| formula | system | theory | remark | result |
|---|---|---|---|---|
| amorphous SiO2 with 4.1 OH per nm² | (cyclopentadienyl)indium adsorbed, 1.45 nm² cell | r2SCAN+rVV10 | one patch of a glass that a learned potential made; the reference surface relaxed to a lower form; the slab has a lower form | nearest-neighbour distance from the molecule's C to surface H 2.05 Å; net Bader charge of the adsorbed molecule 0.09 e |
| amorphous Si3N4, surface groups: 4.3 NH2/nm² + 4.3 NH/nm² | (cyclopentadienyl)tris(dimethylamido)hafnium adsorbed on a full inhibitor layer of butylamine (bound by BuNH2 → C4H11N*; 1.7 per nm²), 1.16 nm² of surface per supercell | r2SCAN+rVV10 | one patch of a glass that a learned potential made; the slab has a lower form | nearest-neighbour distance from the molecule's C to surface H 2.47 Å; height of the precursor's Hf relative to the undisturbed layer's topmost non-H atom 1.0 Å; net Bader charge of the adsorbed molecule -0.01 e |